Computed values

When perovskite BaZrS3 [Pnma] is calculated with r2SCAN, the calculated widest gap near the Fermi level is 1.355 eV and the calculated gap between filled and empty levels is 1.355 eV. Experimentally, BaZrS3 (Pnma) has a band gap of 1.73 eV (perovskite, direct, UV-Vis and photoluminescence).
We ran HSE03 on Si on the N site (site 7 of 8) in rhombohedral YSc₅In₂N₈ [R3m] (1 in 24) and found that its calculated widest gap near the Fermi level is 0.522 eV, its calculated gap between filled and empty levels is 0.522 eV, its net spin moment of the cell is 1 μB and its largest spin moment on one atom is 0.185 μB.